Calculated properties

Task: estimate the DD-PBE0 on HSE06 geometries result for Zn on Ga's site next to a vacancy of O in InGaZnO4 (P2/m) (Ga and Zn ordered in rows, charge 0, spin 1/2, on the O site with 2 Ga and 2 Zn at a mean 1.99 Å, about Cs symmetry, nucleus: Zn with 4 O at 1.97 to 2.21 Å, with the most spin, mean of 2 alike) (remark: this charge is never the stable one; the isotropic part lacks core polarization).
Answer: ⁶⁷Zn Fermi contact parameter a 178 MHz and axial component (A∥ − A$_{iso}$)/2 of the ⁶⁷Zn hyperfine tensor 6.64 MHz